DFT results

Formula & Symmetry & System & Theory & Remark & Result \\
\hline
orthorhombic GaNiYb(001) slab & Pnma & 11.0 Å film & HSE & - & theoretical energy band gap 0.00 eV \\
La2H2Cl3I & P3m1 & neutral Cl interstitial, 32-atom cell & r²SCAN+D3(BJ) & - & total magnetization of the cell 1 μB; highest spin moment of any atom 0.413 μB \\
monoclinic C$_{3}$Nb$_{2}$Zr$_{2}$(001) slab & C2/m & 5.3 Å film & r²SCAN & - & DOS within ~0.2 eV of E$_{F}$ 0.637 states/eV per atom \\
cubic Al$_{2}$COSc$_{6}$ & Fm$\bar{3}$m & point defect Al$_\text{i}^{0}$, 30-atom cell & r²SCAN & - & DOS within ~0.4 eV of E$_{F}$ 0.497 states/eV per atom \\
rhombohedral AlBaCaPt & R3m & point defect K$_\text{Ba}$, 1 in 7 & GGA-PBEsol & - & substitution energy 0.69 eV \\
monoclinic BiS$_{6}$Sc$_{3}$ & P2$_{1}$/m & - & LDA & - & theoretical E$_{g}$^dir 1.361 eV \\
trigonal Ca$_{2}$RaSb$_{2}$ & P$\bar{3}$m1 & - & DD-r²SCANH & - & theoretical widest gap in the density of states around E$_{F}$ 2.275 eV; theoretical energy of the lowest unoccupied state relative to the highest occupied state 2.275 eV \\
orthorhombic As$_{4}$Y$_{3}$Zr & Cmmm & point defect P$_\text{As}$ (next to 4 Y and 2 Zr), 1 in 16 & GGA-PBEsol & - & DOS within ~0.4 eV of E$_{F}$ 0.261 states/eV per atom \\
monoclinic LaNa$_{2}$S$_{4}$Y & P2/m & - & vdW-DF2 & - & volume 25.3 Å³ per atom \\
tetragonal BiRuSc$_{2}$ & P4/mmm & - & GGA-PBEsol & - & volume 20.5 Å³ per atom \\
orthorhombic Co$_{5}$IrRh$_{2}$ & C222$_{1}$ & - & GGA-PBEsol & - & volume 11.7 Å³ per atom \\
Ag5Se4 & I4/m & - & PET-MAD-S 1.6 (machine-learned potential) & without LO-TO splitting & highest phonon wavenumber at q = 0 (without LO–TO splitting) 225 cm^-1 \\
TiMnCoSn & F-43m & - & HSE & - & theoretical widest gap in the density of states around E$_{F}$ 0.982 eV; theoretical energy of the lowest unoccupied state relative to the highest occupied state 0.982 eV \\
trigonal ordered Ge$_{1.75}$Si$_{0.25}$C & P3m1 & point defect Si$_\text{Ge}^{0}$ (site 5 of 7), 36-atom cell, from the pure elements & PET-OMAD-S (machine-learned potential) & - & E$_{f}$ -0.51 eV \\
tetragonal Pt$_{8}$Zr(100) slab & I4/mmm & 8.4 Å film & HSE & doubtful & DOS within ~0.2 eV of E$_{F}$ 0.751 states/eV per atom \\
Fr2KAlCl6 & Fm-3m, no. 225 & (110) facet, 15.0 Å thin film & N12-SX & - & valence band maximum below the vacuum level 7.05 eV \\